Calculated properties

Q: What does r2SCAN give for a Rh_i^× center in Ba4ORh in P2/m (24-atom cell, μi = μi(pure element))?
A: The formation enthalpy is 0.1 eV.

Q: What does r2SCAN give for Fe3GaTa2 in P63/mmc?
A: The calculated band-gap energy is 0.0 eV.

Task: estimate the PBEsol+DMFT result for a HfIrMnRh(1 1 0) slab in F-43m (slab thickness = 6.6 Å).
Answer: maximum long-time d-shell magnetic moment in the paramagnetic phase 4.075 Bohr magnetons and max. instantaneous d moment 4.160 Bohr magnetons

Q: What does BEEF-vdW give for Ag2PdPtRh2 in C2/m?
A: The calculated band-gap energy is 0.0 eV.

Task: estimate the r2SCAN+rVV10 result for a 2D sheet of Ga2Mg2S5 in P-3m1 (2-layer-thick film).
Answer: ionisation energy 5.7 eV

Task: estimate the r2SCAN+D4 result for a V_In^× center (site 2 of 7) in GaIn7SSe7 in Pm (supercell of 32 atoms).
Answer: calculated largest spacing between adjacent energy levels near the Fermi level 0.987 eV and calculated HOMO-LUMO gap 0.000 eV

Task: estimate the HSE06 result for CoIr2Mo in Ama2.
Answer: density of electronic states g(E) within roughly 0.4 eV on either side of the Fermi level 0.591 states/eV per atom

Q: What does r2SCAN give for the (0001) surface of Mn3Fe2Co2 in R-3m (13.9 Å film)?
A: The workfunction is 4.8 eV.

Q: What does OFR2 give for a v_Si^× center (site 1 of 3) in Ru4Si3V in P4/mmm (32-atom cell, μi = μi(pure element)) (remark: doubtful: it includes the strain energy of another functional's geometry)?
A: The formation enthalpy is 0.2 eV.

Q: What does HSE12s give for Al4Mo2Sc in I4/mmm?
A: The density of electronic states g(E) within roughly 0.4 eV on either side of the Fermi level is 0.360 states/eV per atom.

Q: What does HSE06 give for As2Ga6NP3 in Pm?
A: The calculated band-gap energy is 0.2 eV.

Task: estimate the BLYP result for a W_Ta center in GeMnTa in P-62m (1 of 9 replaced).
Answer: density of electronic states g(E) within roughly 0.4 eV on either side of the Fermi level 0.734 states/eV per atom, near-EF spin polarization 7.91 %, net spin magnetic moment per cell 7.071 Bohr magnetons and largest single-site spin moment (m_max) 0.995 Bohr magnetons

Task: estimate the HSE06 result for a Cd4MgSe5(0 1 0) slab in Cm (slab thickness = 4.3 Å).
Answer: electron affinity χ 3.5 eV

Q: What does r2SCAN give for a rock-salt GdP(0 0 1) slab (slab thickness = 11.3 Å)?
A: The workfunction is 4.0 eV.

Q: What does optB88-vdW give for a C_Si^× center (site 5 of 7) in C8Si7Ti in Cm (64-atom cell, μi = μi(pure element)) (remark: doubtful: it includes the strain energy of another functional's geometry)?
A: The formation enthalpy is 3.4 eV.

Q: What does HSE06 give for a Sn_Ga center in Ga2GeO4 in Ama2 (1 of 12 replaced)?
A: The calculated largest spacing between adjacent energy levels near the Fermi level is 1.738 eV, the calculated HOMO-LUMO gap is 1.738 eV, the net spin magnetic moment per cell is 1 Bohr magnetons and the largest single-site spin moment (m_max) is 0.205 Bohr magnetons.